Computed values

Formula  Symmetry  Case  Method  Remark  Result  measured
Al4AsSb3  #156  -  PET-OMat-S (machine-learned potential)  -  energy of formation -0.20 eV/atom  -
silver hafnium niobium oxide (AgHfNbO5)  #15  -  r2SCAN+D3(BJ)  -  calculated band gap 2.66 eV  -
Bi3ScS3Te3  #6  -  PET-OMat-S+D3(BJ) (machine-learned potential)  -  shear modulus (Hill average) 20.35 GPa; Young's modulus (Hill average) 51.33 GPa; Poisson's ratio (Hill average) 0.261  -
rubidium strontium tantalum oxide (RbSr2TaO5)  #71  -  DFT (PBEsol)  -  bulk modulus 105 GPa  -
delafossite PdCoO2  -  +1.5% uniaxial strain parallel to [0001]  hybrid DFT (HSE06)  -  density of states within about 0.2 eV of the Fermi level 0.080 states/eV per atom; energy relative to the unstrained cell 4.029 meV/atom; uniaxial stress, positive in tension 8.436 GPa  -
yttrium chromium fluoride (YCrF6)  #148  (0001) in-plane biaxial strain of -4.5%  hybrid DFT (HSE06)  -  lattice constant a 5.502 Å; density 3.376 g/cm³; mean distance to the nearest neighbour 1.937 Å; shortest distance from Y to its first shell of neighbours 2.170 Å; longest distance from Y to its first shell of neighbours 2.170 Å  -
half-Heusler HfPtGe  -  [001] axis strained by +3.6%, remaining dimensions unchanged  DD-PBE0  -  calculated band gap 1.15 eV  -
Cu3Ag intermetallic  #187  -  hybrid DFT (HSE06)  without LO-TO splitting  top optical phonon 218 cm-1  -
HfZrN2O  #107  -  mBJ  doubtful  mean electron mass 0.43 m_e  -
YHg2 intermetallic  #191  -  r2SCAN-L  -  density of states within about 0.2 eV of the Fermi level 0.626 states/eV per atom; mean Fermi velocity 5.920 10⁵ m/s  -
AgNi5  Pmmm  -  optB88-vdW  -  net moment 0.45 μB/atom  -
PrTeF  #129  -  DFT (PBEsol)  -  volume 21.6 Å³/atom  -
NaIn2I2Cl  #15  -  PET-OMat-S (machine-learned potential)  doubtful: the cell and its end members may not have kept one structure  energy of mixing from NaIn2I3 and NaIn2Cl3 in the Immm structure -1.866 meV/atom  -
Ti4BN3  Pm-3m  on the lattice of Hf4BN3  hybrid DFT (HSE06)  -  calculated band gap 0.00 eV  -
chalcopyrite CuTlTe2  -  -  r2SCAN+SOC  -  energy of formation -0.17 eV/atom  CuTlTe2 (phase not stated): formation enthalpy = -72.6 kJ/mol (298 K, EMF)
RbKAgTiOF5  #44  -  DD-r2SCANH+SOC  -  calculated band gap 7.19 eV  -
SnCo3Ge2  P6/mmm  -  MS0  -  density of states within about 0.2 eV of the Fermi level 0.315 states/eV per atom  -
OsTlOCl4  C2/m  +3% biaxial strain in the (100) plane, other dimensions held  r2SCAN+rVV10  -  mean distance to the nearest neighbour 2.337 Å; shortest distance from Os to its first shell of neighbours 1.896 Å; longest distance from Os to its first shell of neighbours 1.896 Å  -
LaCu2BiO2Se2  P4mm  -  SevenNet-l3i5 (machine-learned potential)  -  energy of formation -1.33 eV/atom  -
magnesium cadmium sulfide (MgCd2S3)  #71  -  hybrid DFT (HSE06)  -  calculated band gap 1.65 eV  -
Ga5P4Sb  #8  -  GFN1-xTB (tight binding)  -  shear modulus (Hill average) 35.03 GPa; Young's modulus (Hill average) 89.34 GPa; highest zone-centre vibration of the computed cell 334.5 cm⁻¹; Poisson's ratio (Hill average) 0.275; Vickers hardness (empirical estimate) 5.289 GPa; longitudinal speed of sound in a polycrystal 5.196 km/s  -
strontium gold phosphide (SrAu4P2)  #166  -  DFT-LDA  -  energy of formation -0.31 eV/atom  -
Mo2CoPt5  Amm2  -  EAM (force field)  -  bulk modulus 218 GPa  -
Al4BNP4  R3m  -  DFT (PBEsol)  -  energy of formation -0.43 eV/atom  -
sodium magnesium iridium hydride (NaMgIrH6)  #216  -  DFT (PBEsol)  -  static permittivity 13.6  -
GaIn4P2As3  #44  (001) in-plane biaxial strain of +3%  DFT (r2SCAN)  -  lattice constant a 4.315 Å; lattice constant b 4.325 Å; lattice constant c 28.82 Å; density 5.038 g/cm³; mean distance to the nearest neighbour 2.575 Å; shortest distance from Ga to its first shell of neighbours 2.476 Å  -
ScCuIn intermetallic  #216  lattice parameters set to ScZnIn values  DFT (r2SCAN)  -  phonon-limited resistivity at 300 K 51.8 μΩ cm  -
WGeO4  #109  -  DFT-LDA  doubtful: it includes the strain energy of another functional's geometry  energy of formation -2.04 eV/atom  -
manganese iron silicide (MnFeSi8)  #65  -  HSE12s  doubtful: the cell isn't fully relaxed  net moment 0.26 μB/atom  -
lithium aluminum phosphide (Li3AlP2)  #72  -  DFT (r2SCAN)  -  mean electron mass 0.68 m_e  -
PdRh3Co6 intermetallic  #38  -  BEEF-vdW  doubtful: it includes the strain energy of another functional's geometry  energy of formation 0.10 eV/atom  -
La4S2TeSeH4  #12  -  DD-r2SCANH  -  calculated band gap 3.10 eV  -